DFT results

Neutral titanium on the silver site in TiAgSc2N4 (P-6m2) (32-atom cell, from the pure elements) was studied in DFT-PBEsol, where its formation energy E_f equals -7.08 eV.

Within DFT-PBE, ordered ZnTe0.25Se0.75 (P-43m) is found to have a ZnSe–ZnTe mixing energy (F-43m endmembers as reference) of 17.86 meV atom⁻¹.

Within DFT (LDA), a sheet of TiSnS4 (P2/m) (1 layer) is found to have a mean density of states in a window of roughly ±0.2 eV centred on EF of 0.166 states/eV per atom.

Within DFT (r2SCAN), the (100) surface of TaNbSe8 (P422) (11.8 Å film) is found to have a WF of 5.43 eV.

A substitutional arsenic impurity at the selenium site in PtSn3S7Se (R3m) (1 in 4) was studied in DFT-PBEsol, where its calculated energy of the lowest unoccupied state relative to the highest occupied state equals 0.022 eV.

Within revPBE, rutile magnesium fluoride (P42/mnm) is found to have a calculated band-gap energy of 7.07 eV. As measured, it has a band gap of 12.2 eV.

A substitutional iodine impurity at the selenium site (site 7 of 7) in BaGa4Se7 (BGSe) (Pc) (1 in 14) was studied in DFT-PBEsol, where its unit cell dimension a equals 7.861 Å, its b lattice parameter equals 6.481 Å, its unit-cell edge length c equals 15.03 Å, its mean distance between the dopant and its 3 nearest neighbours equals 2.821 Å and its ΔV_atom/V_atom equals 3.867 %.

A substitutional germanium impurity at the silicon site (site 2 of 2) in alpha-silicon nitride (P31c) (1 in 12) was studied in PBE+D3(BJ) (remark: doubtful: it includes the strain energy of another functional's geometry), where its energy of substitution equals 2.55 eV.

Within DFT-PBEsol, a (010)-oriented surface of ScYN2 (C2/m) (5.0 Å film) is found to have a calculated minimum direct band gap of 0.334 eV.

Within r²SCAN+D4, a (110)-oriented surface of In2NP (Pmc21) (16.6 Å film) is found to have an E_vac − E_CBM of 4.75 eV.

ordered ThSi0.5Ge0.5 (Pmc21) was studied in r²SCAN+rVV10, where its mean density of states in a window of roughly ±0.2 eV centred on EF equals 0.472 states/eV per atom.

A (110)-oriented surface of ordered Si0.5Ge0.5O2 (I41md) (6.5 Å film) was studied in DFT (r2SCAN), where its ionization potential equals 8.91 eV.

Co3Ti3GeSi2 (P-62m) was studied in DFT (LDA) (remark: doubtful: it includes the strain energy of another functional's geometry), where its formation energy per atom equals -0.81 eV atom⁻¹.

Within DFT (r2SCAN), Pb substituting for Al (site 1 of 3) in ScAl3N4 (P3m1) (1 in 12) (remark: doubtful: the moment doesn't fit the electron count, so bands are partly filled on this k-mesh) is found to have a net spin magnetisation per cell of 0.875 Bohr magnetons and a largest local spin magnetic moment μ_spin of 0.145 Bohr magnetons.

Within DFT-PBEsol, a (110)-oriented surface of Nb5CN4 (I4/m) (19.7 Å film) is found to have a mean density of states in a window of roughly ±0.2 eV centred on EF of 0.395 states/eV per atom.

A (001)-oriented surface of NiFe2O3 (I4/mmm) (13.0 Å film) was studied in DFT-PBE, where its mean density of states in a window of roughly ±0.2 eV centred on EF equals 0.698 states/eV per atom, its electron spin polarization in an energy window around EF equals -89.74 % and its largest local spin magnetic moment μ_spin equals 3.434 Bohr magnetons.

Within DFT-PBEsol, a (110)-oriented surface of PtCs2H6 (Fm-3m) (6.3 Å film) is found to have a γ_surf of 0.16 J/m^2.

Within DFT-PBEsol, a substitutional antimony impurity at the molybdenum site in ordered W0.5Mo0.5N (P3m1) (11.1% Sb) is found to have a mean density of states in a window of roughly ±0.4 eV centred on EF of 0.564 states/eV per atom.

MoVLi2O4 (P-1) was studied in DFT (r2SCAN), where its unit cell dimension a equals 2.778 Å, its b lattice parameter equals 4.805 Å, its unit-cell edge length c equals 5.405 Å, its theoretical density equals 5.412 g/cm³, its avg. NN distance rNN equals 2.030 Å and its mean interatomic distance between molybdenum and its 6 nearest neighbouring atoms equals 2.091 Å.

A substitutional tantalum impurity at the niobium site in WC-type niobium nitride (1 in 18) was studied in PET-OMat-S (machine-learned potential), where its energy of substitution equals -0.15 eV.

Within DFT-PBEsol, a neutral Ge vacancy (site 2 of 3) in Si5C2Ge3 (Cm) (30-atom cell, from the pure elements) is found to have a formation energy E_f of 1.46 eV.

A (001)-oriented surface of HfGa2-type Al2Ti (18.2 Å film) was studied in DFT-PBE, where its mean density of states in a window of roughly ±0.2 eV centred on EF equals 0.460 states/eV per atom.

Within DFT-PBEsol, ordered Ba0.5Sr0.5Rh2Ge2 (C2/m) is found to have a mean density of states in a window of roughly ±0.2 eV centred on EF of 0.285 states/eV per atom, a modulus of rigidity (Hill average) of 54.71 GPa, a Young's modulus E in the Hill approximation of 134.7 GPa, a ν_VRH of 0.231, a longitudinal wave speed cL in a polycrystal of 4.439 km/s and a vt (polycrystal) of 2.626 km/s.

Within rSCAN, neutral interstitial hydrogen in ordered Ta0.5Nb0.5P (Cm) (24-atom cell) is found to have a calculated energy of the lowest unoccupied state relative to the highest occupied state of 0.000 eV.